DFT results

crystal, case, theory, remark, "adsorption energy for molecular (undissociated) adsorption, negative if favorable [eV]"
dimerized Ge(100)-(2×1) surface saturated with one H atom per dimer atom, "SiH2Cl2 adsorbed, supercell area of 1.28 nm²", HSE06-D3(BJ)//r2SCAN+rVV10, not checked against measurements, -0.44
"Mo (110), bare", "(2,4-dimethylpentadienyl)(ethylcyclopentadienyl)ruthenium adsorbed, supercell area of 1.12 nm²", RPBE//r2SCAN+rVV10, not checked against measurements; crowded by its periodic images; the adsorbed molecule has a nearly broken bond, -0.27